Q: What does DD-r2SCAN give for a vacancy of Hf in monoclinic HfO2 [P21/c] (net spin 1 μB at charge +1 and 0 μB at charge 0) (remark: the same atoms are lower as another defect; the carrier changes its orbital on the way; the host also self-traps holes; from an extrapolated curve; such barriers missed their lab check, and real ones can be far lower)?
A: The classical thermal barrier for hole capture from the 1D configuration-coordinate model, starting charge state 0 is 0.00 eV.

Task: estimate the PBE0-D3(BJ)//ωB97X-D3(BJ) result for the gas-phase ion-pair formation e⁻ + NbEtCl4 → NbEtCl3⁺ + Cl⁻ + e⁻ (remark: not checked against measurements).
Answer: thermochemical reaction threshold ΔE(0 K) 6.87 eV

Q: What does LDA give for wurtzite-structure AlN with 8.33% of its cation sites occupied by Lu ((0001) film at +1% biaxial strain, one quasi-random Al44Lu4N48 cell) (remark: not checked against measurements)?
A: The unit-cell parameter a is 3.171 Å and the lattice constant c is 4.935 Å.

Q: What does PBEsol give for diffusion of the Si self-interstitial along the coincidence interface of tetragonal WSi2(110) with N-terminated TiN(111) (matched at 4:9 surface cells, rotated by 0.2°, TiN strained by 1.2% and 0.4%) (remark: the same calculation in r2SCAN missed its lab check; an idealized interface)?
A: The migration barrier along [-111] is 1.36 eV, the migration barrier in the plane, perpendicular to [-111] is 1.36 eV, the lowest-direction migration energy relative to bulk is 0.93 eV and the migration barrier in the easiest direction minus the bulk's, plus the segregation energy is -5.82 eV.

Task: estimate the PBEsol result for the CsCl-type RhAl(110) / Si-terminated fluorite NiSi2(111) junction (listed from the bottom up, strained by up to 1.4%, each crystal's close-packed rows turned from the last one's by 9°) (remark: the same calculation in r2SCAN missed its lab check; an idealized interface).
Answer: interfacial work of adhesion between the RhAl underlayer and the NiSi2 overlayer 2.45 J m⁻²

Q: What does RPBE ΔSCF on r2SCAN+rVV10 geometries give for a C atom (in C8H10O2Ru; bonded to 3 C and Ru; one of 2 alike) of the adsorbed product of the step Ru(dmbd)(CO)3 → Ru(dmbd)(CO)2* + CO* (dmbd = 2,3-dimethylbutadiene) on clean (110) surface of tungsten (coverage 0.88 per nm²) (remark: not checked against measurements; the product may have lower forms; a charge-transfer final state, so the main line may lie higher)?
A: The core-level C 1s binding-energy shift (relative to C bonded to 3 C and Ru in gaseous Ru(dmbd)(CO)3, after adding the adsorbate-free surface's work function) is -1.84 eV.

Task: estimate the scalar-relativistic r2SCAN result for an isolated neutral Sr–Zr atom pair (lowest electronic state found, the interaction energy over the bare nuclei's repulsion) (remark: not checked against measurements).
Answer: V(r)/[Z₁Z₂e²/(4πε₀r)] at a separation of 0.7 Å 0.0241, V(r)/[Z₁Z₂e²/(4πε₀r)] at a separation of 0.8 Å 0.0175, V(r)/[Z₁Z₂e²/(4πε₀r)] at a separation of 0.9 Å 0.0128 and V(r)/[Z₁Z₂e²/(4πε₀r)] at a separation of 1 Å 0.00933

Q: What does r2SCAN with HSE06 band edges give for a Pd-for-Zr substitution in baddeleyite (zirconium(IV) oxide) (with the pure elements as reservoirs) (remark: not checked against measurements)?
A: The defect formation enthalpy with the Fermi energy at midgap is 10.73 eV and the lowest-formation-energy charge state at midgap is -2 e.

Q: What does optB88-vdW//r2SCAN+rVV10 give for the reaction [C6H6N]* + Ru(cymene)(chd) → [C6H6N]Ru(cymene)* + chd (Ru(cymene)(chd) = (1,3-cyclohexadiene)(p-cymene)ruthenium) at a full inhibitor layer of aniline (bound by aniline → C6H6N* + ½ H2; 1.9 per nm²), less one molecule per cell, on bare ruthenium(0001) (1.57 nm² cell) (remark: not checked against measurements; crowded by its periodic images; from a constrained structure, not a true saddle)?
A: The energy barrier with respect to the adsorbed state is 1.34 eV.

Q: What does rev-vdW-DF2 give for SiN(CH3)2 adsorbed on Co/Si-terminated CoSi(100)?
A: The adsorbate net charge from Bader charge analysis is 0.10 e, the ΔΦ (after minus before adsorption) at one adsorbate per 1.17 nm² is -0.46 eV and the ω_max of the adsorbate (harmonic) is 3005 1/cm.

Task: estimate the r2SCAN+rVV10//rev-vdW-DF2 result for PH3 adsorbed on Al-terminated θ-CuAl2(001) (remark: the same calculation in rev-vdW-DF2 missed its lab check on binding energies).
Answer: Gibbs adsorption energy within the harmonic approximation at 200 °C and 10 Pa 0.51 eV, Gibbs adsorption energy within the harmonic approximation at 300 °C and 10 Pa 0.72 eV and Gibbs adsorption energy within the harmonic approximation at 400 °C and 10 Pa 0.93 eV

Q: What does transition-state theory on rev-vdW-DF2//r2SCAN+rVV10 give for the reaction O-H* + B2H6 → O-B2H5* + H2 on amorphous Al2O3 with 7.2 OH/nm² (1.11 nm² cell, gas at 10 Pa) (remark: this method missed its lab check on sticking probabilities; a higher saddle may lie on the way; includes a surface proton's move; one patch of a glass that a learned potential made; other bonds change too; the slab has a lower form)?
A: The lg(r_net / s⁻¹) per site, competing pathways excluded, T = 150 °C is -2.1, the lg(r_net / s⁻¹) per site, competing pathways excluded, T = 250 °C is -1.5, the lg(r_net / s⁻¹) per site, competing pathways excluded, T = 350 °C is -1.1 and the lg(r_net / s⁻¹) per site, competing pathways excluded, T = 450 °C is -0.8.